DFT results

When WTaPd$_{4}$ (No. 123) is calculated with EAM (force field) (remark: doubtful: it relaxed to a cell whose proportions differ from the given one's by over 8%), the elastic stiffness c11 is 262.0 GPa, the elastic stiffness c12 is 71.09 GPa, the elastic stiffness c13 is 128.9 GPa, the elastic stiffness c33 is 185.9 GPa and the elastic stiffness c44 is 49.92 GPa.
We ran PBEsol on CsAu2RhCl6 (R-3) (remark: doubtful: the cell is unstable against strain in DFT) and found that its elastic stiffness c11 is 16.05 GPa, its elastic stiffness c12 is 27.31 GPa, its elastic stiffness c13 is 14.54 GPa, its elastic stiffness c33 is 16.87 GPa and its elastic stiffness c44 is 3.88 GPa.
When HgTaPd (No. 129) is calculated with r²SCAN (remark: doubtful: the cell is unstable against strain in DFT), the elastic stiffness c11 is 183.6 GPa, the elastic stiffness c12 is 99.05 GPa, the elastic stiffness c13 is 58.46 GPa, the elastic stiffness c33 is 92.53 GPa and the elastic stiffness c44 is -37.26 GPa.
We ran MACE-MPA-0 (machine-learned potential) on WPtHg (No. 129) and found that its elastic stiffness c11 is 258.6 GPa, its elastic stiffness c12 is 110.9 GPa, its elastic stiffness c13 is 87.11 GPa, its elastic stiffness c33 is 138.7 GPa and its elastic stiffness c44 is -8.35 GPa.
When ZrZnIn (No. 194) is calculated with PBEsol (remark: doubtful: the cell is unstable against strain in DFT), the elastic stiffness c11 is 53.32 GPa, the elastic stiffness c12 is 198.2 GPa, the elastic stiffness c13 is 52.20 GPa, the elastic stiffness c33 is 190.2 GPa and the elastic stiffness c44 is 24.20 GPa.
When Co$_{4}$FeRu$_{3}$ (No. 229) is calculated with PBEsol (remark: doubtful: the cell is unstable against strain in DFT), the elastic stiffness c11 is 222.4 GPa, the elastic stiffness c12 is 257.8 GPa and the elastic stiffness c44 is 147.9 GPa.
When AlAgZn (No. 187) is calculated with PET-MAD-S 1.6 (machine-learned potential) (remark: doubtful: the cell is unstable against strain in DFT), the elastic stiffness c11 is 106.1 GPa, the elastic stiffness c12 is 107.6 GPa, the elastic stiffness c13 is 56.48 GPa, the elastic stiffness c33 is 134.2 GPa and the elastic stiffness c44 is -4.55 GPa.
We ran SevenNet-0 (machine-learned potential) on CoGa$_{2}$Al$_{6}$ (No. 189) (remark: doubtful: it relaxed to a cell whose proportions differ from the given one's by over 8%) and found that its elastic stiffness c11 is 98.39 GPa, its elastic stiffness c12 is 84.53 GPa, its elastic stiffness c13 is 50.76 GPa, its elastic stiffness c33 is 74.64 GPa and its elastic stiffness c44 is -6.70 GPa.
When BaAl$_{2}$ZrO$_{6}$ (No. 164) is calculated with MACE-MPA-0 (machine-learned potential), the elastic stiffness c11 is 62.14 GPa, the elastic stiffness c12 is 193.5 GPa, the elastic stiffness c13 is 122.6 GPa, the elastic stiffness c33 is 307.9 GPa and the elastic stiffness c44 is 76.84 GPa.
When SnMoS$_{2}$Se$_{2}$ (No. 187) is calculated with LDA, the elastic stiffness c11 is 175.5 GPa, the elastic stiffness c12 is 52.00 GPa, the elastic stiffness c13 is 15.37 GPa, the elastic stiffness c33 is 58.30 GPa and the elastic stiffness c44 is -119.0 GPa.
We ran MACE-MPA-0 (machine-learned potential) on Al3Co4Si4 (I-43m) (remark: doubtful: the cell is unstable against strain in DFT) and found that its elastic stiffness c11 is -99.04 GPa, its elastic stiffness c12 is 259.3 GPa and its elastic stiffness c44 is 3.46 GPa.
When LuLiSSe (No. 166) is calculated with PET-OMAD-S (machine-learned potential), the elastic stiffness c11 is 68.25 GPa, the elastic stiffness c12 is 60.26 GPa, the elastic stiffness c13 is 32.87 GPa, the elastic stiffness c33 is 63.07 GPa and the elastic stiffness c44 is 26.75 GPa.